DFT results

formula & space group & system & method & remark & maximum zone-center phonon frequency (no LO-TO splitting) [cm-1] \\
\hline
Zr3TiSi4 & Pm & - & PBEsol & without LO-TO splitting & 418 \\
AlIn$_{2}$Sb$_{3}$ & P3m1, No. 156 & - & r²SCAN & without LO-TO splitting & 311 \\
alpha-tin monosulfide & - & under uniaxial strain of -2.25% in the [010] direction, other dimensions fixed & r²SCAN & without LO-TO splitting & 294 \\
Pb$_{2}$ZnPdLa & I$\bar{4}$m2, No. 119 & - & HSE06 & without LO-TO splitting & 156 \\